1. amorphous InGaZnO₄ (a-InGaZnO₄), In atom (bonded to 5 O; 3.30 Å from the defect) at an O vacancy holding one H (charge +1; as H on metal; the missing O was bonded to 1 Ga and 2 Zn; nearest metals Zn at 1.9 Å, Zn at 2.1 Å, Ga at 2.1 Å, Zn at 2.8 Å and In at 3.3 Å): r2SCAN meta-GGA (remark: such values missed their lab check, which had only other elements; a learned potential made the glass; includes a lasting rearrangement of the glass) ¹¹⁵In quadrupole coupling C_Q (eQV_zz/h) -230 MHz, asymmetry parameter η of the electric field gradient tensor 0.32